With r2SCAN, we obtain for Au3Rh2Y3 (P-62m) a volume of 21 Å³ per atom.
With PBEsol, we obtain for Al2BIn (C2/m) a density of states within about 0.4 eV of the Fermi level of 0.292 states/eV per atom.
Calculations on neutral H in an interstitial position in O8RbS2Sc (P-3) (supercell size: 36 atoms) with r2SCAN+rVV10 yield a net spin moment of the cell of 1 μB and a largest spin moment on one atom of 0.818 μB.
With PBEsol, we obtain for the CuNi2(1 0 0) surface (C2/c) (t_film = 9.5 Å) a mean distance to the nearest neighbour of 2.396 Å, a distance between the film's outermost nuclei of 8.224 Å and a shortest distance between two atoms of 2.356 Å.